{"formula": "bare monoclinic HfO2(001)", "case": "F atom (bonded to C; F-C 1.43 Å; one of 2 alike) of intact adsorbed hexafluorobutadiene, coverage 0.95 per nm²", "xc": "r2SCAN ΔSCF on r2SCAN+rVV10 geometries", "remark": "not checked against measurements; the surface is metastable, as it has a lower form; at best metastable, as a reacted form is lower; a bond of the surface opens", "core-level F 1s binding-energy shift (relative to F bonded to C in gaseous C4F6, a mean over 2 such atoms) [eV]": -2.87, "initial-state part of the F 1s shift (relative to F bonded to C in gaseous C4F6, a mean over 2 such atoms) [eV]": -1.06, "final-state (screening) part of the F 1s shift (relative to F bonded to C in gaseous C4F6, a mean over 2 such atoms) [eV]": -1.81}